| Compound | Space group | Theory | Remark | Formation energy [eV per atom] |
|---|---|---|---|---|
| Sn4CaSrSe6 | C2/m | rMS-RPBEl | - | -0.88 |
| strontium iron niobate | Fm-3m | PBEsol | not the ground state | -2.60 |
| VMoSe4 | P-6m2 | SevenNet-l3i5 (machine-learned potential) | doubtful: it includes the strain energy of another functional's geometry | -0.70 |
| V3W2C5 | P-6m2 | HSE06 | doubtful: it includes the strain energy of another functional's geometry | -0.16 |
| Fe4Al3 | I4/mmm | PET-OMat-S (machine-learned potential) | - | -0.23 |
| Zn2Hg2SnTe5 | R3m | PBEsol | - | -0.18 |
| B2NP | P3m1 | PET-OMAD-S (machine-learned potential) | - | -0.35 |
| SnSrF6 | P312 | MS0 | - | -3.09 |
| InCdCaNaBr6 | R3 | r2SCAN | - | -1.59 |
| HfScBa2O6 | Fm-3m | HSE06 | doubtful: it includes the strain energy of another functional's geometry | -3.18 |
| IrSi2 | Fm-3m | PET-OMat-S (machine-learned potential) | - | -0.51 |
| LiNbO3-type zinc metagermanate | - | HSE06 | - | -1.61 |
| Al2Mg6La | P4/mmm | PBEsol+D3(BJ) | - | -0.12 |
| PtTa | Amm2 | r2SCAN | - | -0.55 |
| Ni2PdHfGe2 | P4mm | PET-OMat-S (machine-learned potential) | - | -0.48 |
| InGaP2 | Cm | PBEsol | - | -0.28 |
| barium platinate | Cmcm | PBEsol | - | -1.52 |
| V3Ta2HfC6 | P4/mmm | optPBE-vdW | - | -0.58 |
| KGeAs | P63mc | PET-OMAD-S (machine-learned potential) | - | -0.32 |
| B2Al3P2As3 | R3m | LDA | - | -0.18 |
| lithium gallate | I-42d | BLYP | doubtful: it includes the strain energy of another functional's geometry | -2.10 |
| Al3PtNi2 | Cmmm | optB86b-vdW | - | -0.75 |
| AgMgLa | I4/mmm | PBEsol | - | -0.18 |
| TiW6Ga | Amm2 | HSE06 | doubtful: it includes the strain energy of another functional's geometry | 0.04 |
| RbCa2O6At | R-3 | LDA | - | -2.02 |
| Al2Ga3InN6 | Pmm2 | PET-OMAD-S (machine-learned potential) | - | -0.77 |
| BaSrC4 | P-1 | r2SCAN+D3(BJ)-ATM | doubtful: it includes the strain energy of another functional's geometry | -0.18 |
| Mg4AuCu | I422 | r2SCAN | - | -0.28 |
| SnZr6Al | P-6m2 | HSE06 | doubtful: it includes the strain energy of another functional's geometry | -0.34 |
| TiNb3C2N2 | Pmm2 | PET-OMat-S (machine-learned potential) | - | -0.90 |
| Mo2TiSb | P42/mmc | r2SCAN+D3(BJ) | - | -0.25 |
| Sn2Ru2LaY | P4mm | optB88-vdW | doubtful: it includes the strain energy of another functional's geometry | -0.51 |